Calculated properties

Q: What does rVV10 give for a sheet of CrGaSe3 (P21/m) (1 layer)?
A: The energy of cleavage is 0.33 J/m2.

Task: estimate the HSEsol+SOC result for the scandium telluride Sc6Te5 (C2/m).
Answer: calculated Eg 0.00 eV

Q: What does rev-vdW-DF2 give for the (110) face of Pd-Sn compound Pd5Sn (C2/m) (10.8-Å-thick slab)?
A: The workfunction is 4.91 eV.

Q: What does AM05 give for Hf substituting for Zn in ilmenite-type ZnTiO3 (R-3) (12.5% Hf)?
A: The total spin magnetic moment of the cell is 1.976 μ_B and the largest single-site spin moment (m_max) is 0.256 μ_B.

Task: estimate the HSE06 hybrid DFT result for the (110) surface of MnRhCoGa (F-43m) (6.2 Å film).
Answer: calculated Eg 0.00 eV

Q: What does HSE06 hybrid DFT give for the Ti-Rh-Zn-Ga compound TiRh4Zn2Ga (P4/mmm)?
A: The density of states within about 0.4 eV of the Fermi energy is 0.187 states/eV per atom.

Task: estimate the r2SCAN meta-GGA result for the (100) surface of Cd4ZnTe5 (I-4) (5.1 Å film).
Answer: conduction band minimum below the vacuum level 3.65 eV

Task: estimate the TM result for a thin (001)-oriented layer of Mg-Pd-In compound Mg3PdIn (around 9 Å in thickness, indices relative to the ordered structure's axes, outermost In exchanged for Al) (remark: doubtful).
Answer: density of states within about 0.2 eV of the Fermi energy 0.551 states/eV per atom

Task: estimate the DFT-LDA result for a substitutional Sn impurity at the Pb site (Sn_{Pb}) in magnesium lead bromide MgPbBr4 (P2/m) (substitution level 1/4) (remark: doubtful: it includes the strain energy of another functional's geometry).
Answer: substitutional energy 0.36 eV

Q: What does GGA-PBEsol give for a neutral La vacancy (V_{La}) in Ca-La-Bi compound CaLa2Bi9 (P4/mmm) (simulation box of 24 atoms)?
A: The density of states within about 0.4 eV of the Fermi energy is 0.592 states/eV per atom.

Q: What does DFT-LDA give for a substitutional Hf impurity at the Ta site (Hf_{Ta}) in tantalum tungsten molybdenum silicide Ta2WMo2Si3 (C2/c) (substitution level 1/8) (remark: doubtful: it includes the strain energy of another functional's geometry)?
A: The substitutional energy is -0.26 eV.

Task: estimate the r2SCAN+rVV10 result for the Zr-Ni-Sn compound Zr2Ni2Sn (P4_2/mnm) (remark: doubtful: it includes the strain energy of another functional's geometry).
Answer: formation energy from the elements -0.62 eV/atom

Q: What does GGA-PBEsol give for the (110) face of Mg-Sc-Ir compound MgSc2Ir (Fm-3m) (9.4-Å-thick slab)?
A: The density of states within about 0.2 eV of the Fermi energy is 0.986 states/eV per atom.

Q: What does HSE06 hybrid DFT give for the (11-20) surface of In3AlN3P (P3m1) (5.3 Å film)?
A: The calculated Eg is 1.38 eV.

Q: What does HSE06 hybrid DFT give for a substitutional S impurity at the O site (S_{O}) (3-fold site) in glaserite-type K1.5Na0.5MoO4 (P-3m1) (substitution level 1/24)?
A: The cell length a is 6.227 Å, the unit-cell parameter c is 7.709 Å, the mean separation between the doped site and its nearest neighbour (NN) is 2.225 Å and the per-atom volume change ΔV/V0 is 4.083 %.

Task: estimate the r2SCAN+rVV10 result for a substitutional S impurity at the O site (S_{O}) (next to 2 Si) in K2NiF4-type calcium orthosilicate (substitution level 1/20).
Answer: calculated max. energy gap near EF 4.227 eV and calculated HOMO-LUMO energy gap ΔEHL 4.227 eV

Q: What does HSEsol give for the (100) face of Pt-Pd-Bi compound Pt2Pd8Bi (C2/m) (13.8-Å-thick slab)?
A: The workfunction is 5.26 eV.

Task: estimate the HISS result for neutral interstitial H (H_{i}) in tantalum niobium oxide TaNbO5 (Cc) (simulation box of 28 atoms).
Answer: calculated max. energy gap near EF 3.189 eV, calculated HOMO-LUMO energy gap ΔEHL 2.182 eV, total spin magnetic moment of the cell 1 μ_B and largest single-site spin moment (m_max) 0.459 μ_B

Q: What does SOGGA give for MnReAl (I4mm)?
A: The density of states within about 0.4 eV of the Fermi energy is 0.569 states/eV per atom and the mixing energy relative to Mn2Al and Re2Al in the I4/mmm structure is 4.641 meV/atom.

Task: estimate the r2SCAN meta-GGA result for a substitutional B impurity at the C site (B_{C}) in chromium gold gallium carbide Cr4AuGaC2 (P-6m2) (substitution level 1/8) (remark: doubtful).
Answer: spin polarization P close to the Fermi level 28.61 %, total spin magnetic moment of the cell 10.64 μ_B and largest single-site spin moment (m_max) 2.072 μ_B

Task: estimate the OFR2 result for the Y-Ir-Ni-Al compound Y3IrNi2Al3 (P-62m).
Answer: volume per atom 18.2 Å³/atom

Task: estimate the PET-OMat-S (machine-learned potential) result for Fe6Co (I4/mmm).
Answer: formation energy from the elements -0.02 eV/atom

Task: estimate the r2SCAN meta-GGA result for the (001) face of Ti-Nb compound Ti5Nb2 (C2/c) (8.0-Å-thick slab).
Answer: workfunction 3.43 eV

Task: estimate the GGA-PBEsol result for Th2CuAgAs2O2 (P-4m2).
Answer: density of states within about 0.4 eV of the Fermi energy 0.045 states/eV per atom and mixing energy relative to ThCuAsO and ThAgAsO in the P4/nmm structure 22.15 meV/atom